First-principles data

1. Ruddlesden-Popper Zr$_2$Ba$_3$S$_7$ (No. 136): r2SCAN+rVV10 highest phonon frequency 443 cm-1, mean phonon frequency 166 cm-1, Debye temperature of the mean phonon frequency 319 K, widest phonon gap 27 cm-1, zero point energy 30.9 meV/atom, isochoric specific heat at 298 K 0.341 J/(g K)
2. GaScO$_3$ (No. 185): r2SCAN highest phonon frequency 734 cm-1, highest longitudinal phonon frequency at gamma 734 cm-1, mean phonon frequency 381 cm-1, Debye temperature of the mean phonon frequency 731 K, widest phonon gap 0 cm-1, zero point energy 70.9 meV/atom
3. PbAl2S4 (Cccm): r2SCAN highest phonon frequency 519 cm-1, mean phonon frequency 239 cm-1, Debye temperature of the mean phonon frequency 458 K, widest phonon gap 19 cm-1, zero point energy 44.4 meV/atom, isochoric specific heat at 298 K 0.390 J/(g K)
4. ordered Mg$_{0.25}$Cd$_{0.75}$O (No. 47): r2SCAN highest phonon frequency 551 cm-1, highest longitudinal phonon frequency at gamma 548 cm-1, mean phonon frequency 253 cm-1, Debye temperature of the mean phonon frequency 486 K, widest phonon gap 0 cm-1, zero point energy 47.1 meV/atom
5. TeSe$_2$ (No. 166): r2SCAN+rVV10 (remark: has imaginary modes; may be too low, without LO-TO splitting) highest phonon frequency 227 cm-1
6. Al(IO3)3 (P63): r2SCAN highest phonon frequency 845 cm-1, highest longitudinal phonon frequency at gamma 843 cm-1, mean phonon frequency 378 cm-1, Debye temperature of the mean phonon frequency 726 K, widest phonon gap 133 cm-1, zero point energy 70.4 meV/atom
7. RuIrO4 (I41md): r2SCAN (remark: may be too low, without LO-TO splitting) highest phonon frequency 738 cm-1
8. BiPdTe (P213): r2SCAN+rVV10 highest phonon frequency 162 cm-1, mean phonon frequency 109 cm-1, Debye temperature of the mean phonon frequency 208 K, widest phonon gap 8 cm-1, zero point energy 20.2 meV/atom, isochoric specific heat at 298 K 0.165 J/(g K)
9. InYSe$_2$ (No. 166): r2SCAN+rVV10 highest phonon frequency 230 cm-1, highest longitudinal phonon frequency at gamma 230 cm-1, mean phonon frequency 110 cm-1, Debye temperature of the mean phonon frequency 211 K, widest phonon gap 6 cm-1, zero point energy 20.5 meV/atom
10. ordered Sr$_{0.5}$Ca$_{0.5}$O$_2$ (No. 5): r2SCAN highest phonon frequency 886 cm-1, highest longitudinal phonon frequency at gamma 886 cm-1, mean phonon frequency 310 cm-1, Debye temperature of the mean phonon frequency 595 K, widest phonon gap 399 cm-1, zero point energy 57.7 meV/atom
11. C$_4$H$_8$Li$_2$O$_8$ (No. 2): r2SCAN+rVV10 highest phonon frequency 3424 cm-1, highest longitudinal phonon frequency at gamma 3424 cm-1, mean phonon frequency 1004 cm-1, Debye temperature of the mean phonon frequency 1927 K, widest phonon gap 1233 cm-1, zero point energy 186.8 meV/atom
12. Na$_3$SbO$_4$ (No. 13): r2SCAN highest phonon frequency 682 cm-1, highest longitudinal phonon frequency at gamma 682 cm-1, mean phonon frequency 325 cm-1, Debye temperature of the mean phonon frequency 623 K, widest phonon gap 0 cm-1, zero point energy 60.4 meV/atom
13. Al$_2$Sr$_3$Si$_2$ (No. 71): r2SCAN highest phonon frequency 400 cm-1, mean phonon frequency 177 cm-1, Debye temperature of the mean phonon frequency 339 K, widest phonon gap 17 cm-1, zero point energy 32.9 meV/atom, isochoric specific heat at 298 K 0.435 J/(g K)
14. Ba2BiFeO6 (Fm-3m): r2SCAN+U (remark: may be too low, without LO-TO splitting) highest phonon frequency 651 cm-1
15. BaBr$_2$·2H$_2$O (No. 15): r2SCAN highest phonon frequency 3591 cm-1, highest longitudinal phonon frequency at gamma 3591 cm-1, mean phonon frequency 843 cm-1, Debye temperature of the mean phonon frequency 1617 K, widest phonon gap 1865 cm-1, zero point energy 156.8 meV/atom
16. ZnMoN2 (P63mc): r2SCAN (remark: may be too low, without LO-TO splitting) highest phonon frequency 870 cm-1
17. triclinic CaGe$_2$O$_5$: r2SCAN highest phonon frequency 891 cm-1, mean phonon frequency 402 cm-1, Debye temperature of the mean phonon frequency 771 K, widest phonon gap 51 cm-1, zero point energy 74.8 meV/atom, isochoric specific heat at 298 K 0.546 J/(g K)
18. Bi4Se3S3 (Pmc21): r2SCAN+rVV10 highest phonon frequency 280 cm-1, mean phonon frequency 129 cm-1, Debye temperature of the mean phonon frequency 247 K, widest phonon gap 0 cm-1, zero point energy 23.9 meV/atom, isochoric specific heat at 298 K 0.205 J/(g K)
19. FeCrF6 (R-3): r2SCAN+U highest phonon frequency 667 cm-1, highest longitudinal phonon frequency at gamma 667 cm-1, mean phonon frequency 316 cm-1, Debye temperature of the mean phonon frequency 606 K, widest phonon gap 55 cm-1, zero point energy 58.7 meV/atom
20. BiF$_5$ (No. 87): r2SCAN+rVV10 highest phonon frequency 627 cm-1, highest longitudinal phonon frequency at gamma 627 cm-1, mean phonon frequency 263 cm-1, Debye temperature of the mean phonon frequency 505 K, widest phonon gap 190 cm-1, zero point energy 48.9 meV/atom
21. ordered Mg$_{0.5}$Zn$_{0.5}$V$_2$O$_5$ (No. 38): r2SCAN+U highest phonon frequency 1073 cm-1, highest longitudinal phonon frequency at gamma 1070 cm-1, mean phonon frequency 399 cm-1, Debye temperature of the mean phonon frequency 766 K, widest phonon gap 196 cm-1, zero point energy 74.2 meV/atom
22. Na3PtH4 (Cmcm): r2SCAN highest phonon frequency 2052 cm-1, mean phonon frequency 579 cm-1, Debye temperature of the mean phonon frequency 1111 K, widest phonon gap 730 cm-1, zero point energy 107.7 meV/atom, isochoric specific heat at 298 K 0.488 J/(g K)
23. SrBe(OH)4 (I41/acd): r2SCAN (remark: has imaginary modes) highest phonon frequency 3838 cm-1
24. Zn$_3$Ru (No. 139): r2SCAN highest phonon frequency 259 cm-1, mean phonon frequency 161 cm-1, Debye temperature of the mean phonon frequency 309 K, widest phonon gap 0 cm-1, zero point energy 30.0 meV/atom, isochoric specific heat at 298 K 0.318 J/(g K)